| crystal | space group | theory | shear modulus G [GPa] | elastic modulus [GPa] | experimental value |
|---|---|---|---|---|---|
| intermetallic LiMn$_{2}$Al | F-43m | DFT-r2SCAN | 61 | 137 | - |
| intermetallic Y$_{2}$NiIr | P2$_{1}$/m | DFT-r2SCAN | 35 | 93 | - |
| lithium beryllium aluminum antimonide LiBeAl$_{2}$Sb$_{3}$ | P6$_{3}$ | DFT-r2SCAN | 36 | 88 | - |
| Cs(O2)2Cl | I4/mmm | DFT-r2SCAN | 4 | 10 | - |
| Al$_{2}$N$_{10}$ | R-3m | DFT-r2SCAN | 2 | 7 | - |
| Fe5B2Sb | I4/mcm | DFT-r2SCAN | 81 | 203 | - |
| vanadium iron silicide V$_{2}$Fe$_{4}$Si$_{5}$ | Ibam | DFT-r2SCAN | 111 | 276 | - |
| cobalt palladium telluride CoPd$_{5}$Te$_{4}$ | C2 | DFT-r2SCAN | 32 | 85 | - |
| intermetallic AuIn$_{2}$Sn | P-3m1 | DFT-PBEsol | 19 | 52 | - |
| intermetallic NbBe$_{12}$ | Cmcm | DFT-r2SCAN | 148 | 327 | NbBe12 (tetragonal, I4/mmm): Young's modulus = 220 GPa (polycrystal); NbBe12 (D2b, I4/mmm): shear modulus = 85.8 GPa (highly anisotropic compound) |
| Cu(SO2)4(AsF6)2 | P21/c | r2SCAN+rVV10 | 7 | 20 | - |
| copper titanium oxide Cu$_{3}$TiO$_{4}$ | C2/m | r2SCAN+U | 37 | 100 | - |
| manganese hafnium tin oxide Mn$_{2}$HfSnO$_{6}$ | R3 | r2SCAN+U+rVV10 | 59 | 157 | - |
| intermetallic Fe$_{3}$CoAl$_{4}$ | I4/mmm | DFT-r2SCAN | 100 | 243 | - |
| intermetallic TcFe$_{2}$Co | Cmcm | DFT-PBEsol | 185 | 465 | - |
| TiMnH | P4/nmm | DFT-r2SCAN | 67 | 166 | - |